First-principles data

KZn4P3 in R-3m, no. 166 was studied in HSE06 with spin-orbit coupling where it matters, over all directions, where its electron effective mass m* equals 0.33 mₑ.
ZnGeO3 ilmenite was studied in HSE06 with spin-orbit coupling where it matters, over all directions, where its electron effective mass m* equals 0.28 mₑ.
Within HSE06 with spin-orbit coupling where it matters, over all directions, Zn3Ga2Se6 in R3, no. 146 is found to have an electron effective mass m* of 0.19 mₑ.
Sr2Ag2ZrS5 in C2/m, no. 12 was studied in r2SCAN, without spin-orbit coupling, over all directions, where its electron effective mass m* equals 0.57 mₑ.